compound, symmetry, functional, magnetic moment per atom [Bohr magnetons per atom]
Ir₆Th₂B, Fm3̄m, r²SCAN, 0.00
Al₂SrSi₂, P3̄m1, r²SCAN, 0.00